Compound	experimental value	Functional	Remark	Result
MgTe (11-20) [P6_3mc] covered by RbLaO2 (10-14) [R-3m]	-	r²SCAN+rVV10	-	ideal work of separation 0.812 J m⁻²; shortest distance across the interface 1.96 Å; dipole potential step across the interface -2.97 eV
Ca2GeO4 (010) [Pnma] covered by ZnS (110) [F-43m]	-	r²SCAN+rVV10	-	ideal work of separation 1.14 J m⁻²; shortest distance across the interface 1.97 Å; dipole potential step across the interface 1.85 eV
ScAl3 (100) [Pm-3m] covered by ScS (100) [Fm-3m]	-	r²SCAN+rVV10	-	ideal work of separation 1.20 J m⁻²; shortest distance across the interface 2.98 Å; work function difference (ScS minus ScAl3) -1.69 eV
ZnSb (001) [Pbca] covered by Ag2F (01-11) [P-3m1]	-	r²SCAN+rVV10	this method failed a lab check: work of separation	ideal work of separation 1.09 J m⁻²
I4/mcm Ta2Si(101) on P2/c MgWO4(010)	-	r²SCAN+rVV10	this method failed a lab check: work of separation	ideal work of separation 1.16 J m⁻²
Ge (110) [Fd-3m] covered by K2Te (110) [Fm-3m]	-	r²SCAN+rVV10	-	ideal work of separation 0.605 J m⁻²; shortest distance across the interface 2.73 Å; dipole potential step across the interface -2.20 eV
LaCuO2 (01-12) [R-3m] covered by PbS (100) [Fm-3m]	-	r²SCAN+rVV10	-	ideal work of separation 0.586 J m⁻²; shortest distance across the interface 2.43 Å; dipole potential step across the interface 0.312 eV
AlInN2 (110) [Pmc2_1] [wurtzite (10-10)] covered by BaO2 (110) [I4/mmm]	-	r²SCAN+rVV10	-	ideal work of separation 1.04 J m⁻²; shortest distance across the interface 1.88 Å; dipole potential step across the interface -2.28 eV
Na2Se (111) [Fm-3m] covered by Al2O3 (0001) [R-3c]	-	r²SCAN+rVV10	-	ideal work of separation 1.81 J m⁻²; shortest distance across the interface 2.32 Å; dipole potential step across the interface 2.46 eV
I41/amd BaCu2O2(100) on P63/mmc MoSe2(0001)	-	r²SCAN+rVV10	-	ideal work of separation 0.571 J m⁻²; shortest distance across the interface 2.43 Å; dipole potential step across the interface -0.656 eV
TiSi2 (111) [Fddd] covered by YSi (010) [Cmcm]	-	r²SCAN+rVV10	-	ideal work of separation 2.07 J m⁻²; shortest distance across the interface 2.47 Å; work function difference (YSi minus TiSi2) -2.12 eV
NbGa3 (112) [I4/mmm] covered by NbRu (101) [P4/mmm], lattice match 2	-	r²SCAN+rVV10	-	ideal work of separation 3.73 J m⁻²; shortest distance across the interface 2.61 Å; work function difference (NbRu minus NbGa3) 0.0764 eV
film of Pb (111) on Mo2C (111)	-	r²SCAN+rVV10	-	ideal work of separation 2.02 J m⁻²; adhesion work (no more than twice the surface energy of the metal) 0.931 J m⁻²; contact angle θ 0 degrees; interfacial separation 1.69 Å
InSe (0001) [P-6m2] covered by Cr2AlC (0001) [P6_3/mmc], lattice match 2	-	r²SCAN+rVV10	this method failed a lab check: work of separation	ideal work of separation 1.72 J m⁻²
BPO4 (100) [I-4] covered by WSi2 (101) [I4/mmm]	-	r²SCAN+rVV10	this method failed a lab check: work of separation	ideal work of separation 0.195 J m⁻²
AlGaN2 (010) [Pmc2_1] [wurtzite (10-10)] covered by Tm (0001) [P6_3/mmc]	-	r²SCAN+rVV10	this method failed a lab check: work of separation	ideal work of separation 3.39 J m⁻²
P-3m1 HfS2(0001) on R-3m RbDyO2(0001)	-	r²SCAN+rVV10	-	ideal work of separation 0.530 J m⁻²; shortest distance across the interface 3.45 Å; dipole potential step across the interface 3.96 eV
Cu2SnS3 (010) [Cc] covered by Cr3C (011) [Pnma]	-	r²SCAN+rVV10	this method failed a lab check: work of separation	ideal work of separation 3.08 J m⁻²
ZnSnAs2 (110) [I-42d] covered by BaZnF4 (010) [Cmc2_1]	-	r²SCAN+rVV10	-	ideal work of separation 0.576 J m⁻²; shortest distance across the interface 2.27 Å; dipole potential step across the interface -1.06 eV
ScF3 (110) [Pm-3m] covered by Cu2SiS3 (010) [Cc]	-	r²SCAN+rVV10	-	ideal work of separation 0.835 J m⁻²; shortest distance across the interface 1.66 Å; dipole potential step across the interface -0.670 eV
CoPt (001) [P4/mmm] covered by Pt (100) [Fm-3m]	-	r²SCAN+rVV10	-	ideal work of separation 5.93 J m⁻²; shortest distance across the interface 2.61 Å; work function difference (Pt minus CoPt) 1.45 eV
PbS (100) [Fm-3m] covered by In (001) [I4/mmm]	-	r²SCAN+rVV10	this method failed a lab check: work of separation	ideal work of separation 0.550 J m⁻²
MgTiO3 (0001) [R-3] covered by In2Ge2O7 (010) [C2/m]	-	r²SCAN+rVV10	-	ideal work of separation 1.77 J m⁻²; shortest distance across the interface 1.89 Å; dipole potential step across the interface 1.59 eV
CaS (100) [Fm-3m] covered by CaIn2P2 (0001) [P6_3/mmc]	-	r²SCAN+rVV10	-	ideal work of separation 0.661 J m⁻²; shortest distance across the interface 2.64 Å; dipole potential step across the interface 1.50 eV
I4/m Ti5Te4(110) on P42/mnm CrO2(100)	-	r²SCAN+rVV10	-	ideal work of separation 2.70 J m⁻²; shortest distance across the interface 1.82 Å; work function difference (Ti5Te4 minus CrO2) -2.75 eV
Pd (110) [Fm-3m] covered by Nb5B6 (010) [Cmmm]	-	r²SCAN+rVV10	-	ideal work of separation 5.12 J m⁻²; shortest distance across the interface 2.22 Å; work function difference (Nb5B6 minus Pd) -1.04 eV
R-3 CaPdF6(01-12) on Pm-3m SrTiO3(110)	-	r²SCAN+rVV10	-	ideal work of separation 1.03 J m⁻²; shortest distance across the interface 2.11 Å; dipole potential step across the interface 0.444 eV
film of In (101) on rutile-structured SiO2 (100)	In on SiO2: work of adhesion = 0.208 J/m² (429 K, liquid metal, in ultrahigh vacuum, sessile drop)	r²SCAN+rVV10	this method failed a lab check: a work of adhesion's change between two substrates	ideal work of separation 0.260 J m⁻²; adhesion work (no more than twice the surface energy of the metal) 0.264 J m⁻²; contact angle θ 119 degrees
Cs2PtCl6 (110) [Fm-3m] covered by Au (110) [Fm-3m]	-	r²SCAN+rVV10	this method failed a lab check: work of separation	ideal work of separation 0.411 J m⁻²
GaN (110) [F-43m] covered by Co2FeAl (110) [Fm-3m]	-	r²SCAN+rVV10	this method failed a lab check: work of separation	ideal work of separation 2.20 J m⁻²
V3Si (100) [Pm-3n] covered by HfSi2 (010) [Cmcm]	-	r²SCAN+rVV10	-	ideal work of separation 4.50 J m⁻²; shortest distance across the interface 2.35 Å; work function difference (HfSi2 minus V3Si) 1.35 eV
ZrO2 (110) [Fm-3m] covered by LiZnN (110) [F-43m]	-	r²SCAN+rVV10	-	ideal work of separation 2.93 J m⁻²; shortest distance across the interface 1.84 Å; dipole potential step across the interface 0.0967 eV